| formula | theory | remark | result |
|---|---|---|---|
| Fm-3m RbF(100) on P21/c Ba2Bi2O5(100) | r2SCAN+rVV10 | - | ideal work of separation (W_sep) 0.200 J m-2; shortest nearest-neighbour distance across the interface 2.57 Å; interface dipole potential -1.22 eV |
| BaSnO3 (100) (Pm-3m) on InGaAs2 (001) (P-4m2) [zincblende (100)] | r2SCAN+rVV10 | - | ideal work of separation (W_sep) 1.45 J m-2; shortest nearest-neighbour distance across the interface 1.85 Å; interface dipole potential 0.181 eV |
| In (110) (I4/mmm) on RuO2 (101) (P4_2/mnm), lattice match 4 | r2SCAN+rVV10 | - | ideal work of separation (W_sep) 1.81 J m-2; shortest nearest-neighbour distance across the interface 2.17 Å; Φ(film) − Φ(substrate) -1.29 eV |
| Fm-3m Pt(111) on Fm-3m PbTe(100) | r2SCAN+rVV10 | this method failed a lab check: work of separation | ideal work of separation (W_sep) 1.79 J m-2 |
| Im-3m Nb(110) on P-3m1 MgI2(0001) | r2SCAN+rVV10 | this method failed a lab check: work of separation | ideal work of separation (W_sep) 0.360 J m-2 |
| LiZn (111) (Fd-3m) on TiSi2 (010) (Fddd) | r2SCAN+rVV10 | - | ideal work of separation (W_sep) 1.82 J m-2; shortest nearest-neighbour distance across the interface 2.36 Å; Φ(film) − Φ(substrate) -1.41 eV |
| Rh (100) (Fm-3m) on Cu3VS4 (100) (P-43m), lattice match 2 | r2SCAN+rVV10 | this method failed a lab check: work of separation | ideal work of separation (W_sep) 2.13 J m-2 |
| RbAgO (100) (I4/mmm) on GaAs (110) (F-43m) | r2SCAN+rVV10 | - | ideal work of separation (W_sep) 0.655 J m-2; shortest nearest-neighbour distance across the interface 1.87 Å; interface dipole potential -2.65 eV |